{"formula": "F-43m AlSb containing 2.7×10²⁰ cm⁻³ of Ge_Al defects (1.56% of Al sites)", "case": "periodic array of neutral dopants, at the undoped r2SCAN+rVV10 lattice, no spin-orbit coupling", "xc": "r2SCAN", "remark": "not checked against measurements", "calculated mean energy of the in-gap impurity band above the valence band maximum [eV]": 1.14, "calculated energy of the in-gap impurity band bottom with respect to the valence band edge [eV]": 0.84, "calculated upper edge of the in-gap impurity band relative to the VBM [eV]": 1.23, "electron filling of the in-gap dopant band [%]": 51, "weight of the in-gap impurity states on the Ge site [%]": 20, "in-gap IB weight on the NN atoms of Ge [%]": 49}
{"formula": "β-phase Ga2O3 (C2/m) at a doping level of 1.6×10²¹ cm⁻³ (As substituting for 4.17% of the Ga atoms)", "case": "periodic array of neutral dopants, site beside 6 O, at the undoped r2SCAN lattice, site symmetry m, no spin-orbit coupling", "xc": "HSE06 on r2SCAN geometries", "remark": "not checked against measurements; another form is close in energy, and other methods may prefer it", "calculated mean energy of the in-gap impurity band above the valence band maximum [eV]": 2.02, "calculated energy of the in-gap impurity band bottom with respect to the valence band edge [eV]": 1.74, "calculated upper edge of the in-gap impurity band relative to the VBM [eV]": 2.07, "electron filling of the in-gap dopant band [%]": 100, "weight of the in-gap impurity states on the As site [%]": 30, "in-gap IB weight on the NN atoms of As [%]": 57}